First-principles data

PBE0-D3(BJ) on r2SCAN+rVV10 geometries run on amorphous GeO2, reaction Ge-O + HBr → Ge-Br + H-O of one molecule with one Ge-O bond, lowest found in a search over such bonds (remark: the same calculation in r2SCAN+rVV10 missed its lab check on reaction energies; a learned potential made the glass; the attacked bond doesn't fully break) finished: E(product) − E(empty glass) − E(free molecule) = -1.05 eV
DFT-r2SCAN run on polar Pca2₁ phase of HfO2 with 6.25 cat.% Gd and compensating vacancies on 1.56% of O sites, (001) thin film, in-plane biaxial strain -2%, one Hf30Gd2O63 quasirandom supercell, homogeneous ferroelectric switching with the path passing through the tetragonal polymorph (remark: the same calculation in r2SCAN+rVV10 missed its lab check; real films switch at far lower fields) finished: forward-switching intrinsic E_c, from the steepest gradient of the energy–polarization path = 16.3 MV/cm, E_c,int from the path's maximum slope, backward direction = 10.1 MV/cm
r2SCAN+rVV10 run on Ge(110) with a monolayer of H (one on each outermost Ge atom), etch step (*Ge)(*GeH)GeF2 + HF(g) + HF(g) → (*Ge)GeF3 + *GeH2 + HF(g) (HF breaking the Ge-Ge chain bond, with a second HF as the proton's relay; once the site has reacted with 1 HF), 1.36 nm² surface cell (remark: not checked against measurements; a better way to the gas may need less) finished: desorption energy of the gas-phase product = 0.44 eV
DFT-r2SCAN run on C-type scandium(III) oxide, Al(Sc), substitutional site 8a, coordination number 6 with O ligands, mean bond length at the site 2.12 Å finished: unpaired electron count at charge +2 = 0.0
r2SCAN+rVV10 run on amorphous Si28B6P4O75 (BPSG, 3 B : 2 P : 14 Si), reaction Si-O + HCl → Si-Cl + H-O of one molecule with one Si-O bond, one site selected for a low-lying product, d(Si–O) = 1.6 Å, ∠Si–O–B = 140°, attacked Si with 4 O neighbors, leaving O with 1 B and 1 Si (remark: the glass is a bond-switching model) finished: computed HOMO–LUMO gap at Γ of the initial molecule-free cell = 5.61 eV, computed reactant-state energy gap of the cell at the Gamma point (molecule alongside) = 5.69 eV, computed E_g(Γ) at the transition state = 5.45 eV, computed HOMO–LUMO gap of the product cell at Γ = 5.67 eV
HSE06 ΔSCF on r2SCAN+rVV10 geometries run on hydroxylated α-cristobalite SiO2(101) (single silanols, 4.9 OH/nm²), surface O atom (bonded to H and Si, and to Mn of the adsorbate; level with the adsorbate-free surface's top heavy atom) beside the adsorbed product of the step O-Mn(EtCp)* + H2O → O-Mn(OH)* + EtCpH (earlier: Mn(EtCp)2 binds at O-H and loses EtCp as EtCpH), coverage 0.61 × 10¹⁴ cm⁻² (remark: its lab check passed, but had no case like this; the product may have lower forms) finished: O 1s core ionization energy (relative to the vacuum level of the surface with no adsorbate, calibrated using one experimental peak) = 539.65 eV, binding energy offset of the oxygen 1s photoemission peak from the substrate's own peak = 1.70 eV
DFT-r2SCAN run on Ti2AlN (P63/mmc, #194), boron trapped by the titanium vacancy, B adjacent to 4 Al and 5 Ti, one Al_Ti antisite formed by Al vacating its own site finished: partial charge on boron from Bader analysis = -1.77 e, volume of the B atom's Bader basin = 20.1 Å3
rev-vdW-DF2 run on SiHCl3 adsorbed on Si-terminated tetragonal WSi2(112) precovered with 9.6 CO per nm², surface cell area 1.24 nm² (remark: the surface itself rearranges; the layer rearranges into a lower form than its reference; the layer has a lower arrangement that the search missed; the search may have missed a lower arrangement of the layer; may include a further rebuilding of the surface; the layer is metastable) finished: longest intra-adsorbate Cl-Si bond length = 2.06 Å, Si–H bond distance in the adsorbate = 1.47 Å
DFT-r2SCAN run on In-Ga-Zn oxide (amorphous, 1:3:2 metal atomic ratio), Ga atom (bonded to 4 O at 1.80 to 1.90 Å), quenched, defect-free, sample ID 6 (remark: such values missed their lab check; a learned potential made the glass; the sign means little, as η is near 1) finished: gallium-71 quadrupolar coupling C_Q = -15.7 MHz, EFG asymmetry parameter η = 0.96
r2SCAN+rVV10 run on TiN(111) where the next N layer is entirely NH, reaction N-H* + Si2Cl6 → N-Si(SiCl3)Cl2* + HCl (first ligand exchange; SiCl3 = trichlorosilyl), 0.93 nm² surface cell (remark: this method missed its lab check on barriers; a lower path may exist) finished: activation barrier relative to the adsorbed state = 1.38 eV, apparent activation energy (TS relative to the separated reactants) = 0.85 eV, reverse barrier relative to an intermediate state = 0.96 eV, overall reaction barrier, maximum energy rise from any state to a subsequent state, including product desorption = 1.38 eV
r2SCAN ΔSCF on r2SCAN+rVV10 geometries run on bare Cu(111), C atom (in C8H24N4Ta; bonded to 3 H and N; one of 8 alike) of the adsorbed product of the step Ta(NMe2)5 → Ta(NMe2)4* + NMe2*, coverage 1.14 per nm² (remark: not checked against measurements; the product may have lower forms) finished: initial-state part of the C 1s shift (relative to C bonded to 3 H and N in gaseous Ta(NMe2)5, after adding the adsorbate-free surface's work function) = 2.36 eV
HSE06 ΔSCF on r2SCAN geometries run on zinc-blende indium(III) phosphide, O(P)-P(In) complex, charge +1, atom: O with 3 In at 2.17 Å, part of the defect (remark: such values missed their lab check; one k-point can split like atoms by about 0.3 eV) finished: O 1s core-level binding energy shift relative to substitutional O on the P site in charge state +1 = -0.77 eV
DFT-r2SCAN run on wurtzite gallium(III) nitride (P63mc, #186), B(Ga)-Cd(Ga) complex, charge -1, C1 symmetry, local vibrational mode: the highest of 7, mainly a stretch of N-B finished: Δω_harm (¹¹B→¹⁰B at defect B) = 22.2 1/cm, harmonic ¹⁴N → ¹⁵N isotope shift for an N atom 1.57 Å from the defect B atom = -6.9 1/cm
optB88-vdW on rev-vdW-DF2 geometries run on bare MgO(100) surface, ordered monolayer of the alcohol C4H10O (R-OH → RO* + H*, R = butyl, H* on a surface anion) (remark: not checked against measurements; a small difference, which magnifies errors; at one density or more, protons moved, so the layer isn't quite the equation's product) finished: ΔE per added molecule (3.25 → 3.79 molecules/nm², ΔE < 0 favorable) = -0.9 eV, ΔE per added molecule (3.79 → 4.55 molecules/nm², ΔE < 0 favorable) = -1.4 eV
RPBE//rev-vdW-DF2 run on reaction HfCpCl3* → HfCl3* + (Cp)* on Si-terminated HfSi(210) (axes b < c < a) (remark: this method puts whole depositions too far uphill) finished: energy change of the surface reaction, each species adsorbed on its own = -0.31 eV
DFT-r2SCAN run on In-Ga-Zn oxide (amorphous, 1:4:1 metal atomic ratio), O atom (bonded to 2 In and 2 Ga; 3.91 Å from the defect) at interstitial H (charge +1; as a hydroxyl; nearest metals Ga at 2.3 Å, Ga at 2.4 Å, Ga at 2.7 Å, Ga at 3.0 Å and Ga at 3.0 Å) (remark: such values missed their lab check; a learned potential made the glass) finished: nuclear quadrupole coupling constant C_Q of ¹⁷O = 4.09 MHz, EFG asymmetry parameter η = 0.29